formula  symmetry  method  remark  electron effective mass m* [m0]
Mo2WN6  C222  r²SCAN  -  0.23
Hf2N2Te  Immm  r²SCAN  doubtful  0.39
CsNaCdS2  I-4m2  LDA+U  -  0.23
half-Heusler TiIrSb  F-43m  mBJ  -  0.68
Ba2SrLa3N3O3  Cm  r²SCAN  doubtful  0.73
In3GaSe2S2  Cm  HLE16  doubtful  0.36
TlKF2  R-3m  LDA  -  0.49
ordered In0.2Al0.8As0.8P0.2  R3m  PBEsol  -  0.34
Al2P2SeS5  Cm  HLE16  -  0.45
GaTaO4  Cmmm  PBEsol  -  0.60
LiNbIrTl  F-43m  mBJ  -  0.34
ordered LaAlSe1.5S0.5  Pm  PBEsol  -  0.62
K2CaBr4  C2/m  PBEsol  -  0.35
Sr3S2Se  P-3m1  LDA  -  0.38
AlB2P2As  I-4m2  PBEsol  doubtful  0.38
In6GaP4As3  R3m  r²SCAN  -  0.04